Computed values

## Li₅AgO₄ (#12)
SevenNet-l3i5 (machine-learned potential) results
E_f: -1.46 eV atom⁻¹

## NaRhF₆ (#148)
r²SCAN results
E_f: -2.00 eV atom⁻¹

## Nb3V2Te4 (Cm)
r²SCAN results
E_f: -0.36 eV atom⁻¹

## Tc₃Si₂Te₆ (#163)
r²SCAN results
remark: doubtful: a missing or small moment may come from starting with too little spin, or none
E_f: 0.05 eV atom⁻¹

## RhCuAl (#69)
r²SCAN results
remark: doubtful: it includes the strain energy of another functional's geometry
E_f: -0.33 eV atom⁻¹

## LaYAl2O6 (Imm2)
GGA-PBEsol results
E_f: -3.44 eV atom⁻¹

## InGaAl₄Sb₂As₄ (#12)
vdW-DF-cx results
remark: doubtful: it includes the strain energy of another functional's geometry
E_f: -0.11 eV atom⁻¹

## In₃Al₂PSb₄ (#5)
AM05 results
remark: doubtful: it includes the strain energy of another functional's geometry
E_f: -0.14 eV atom⁻¹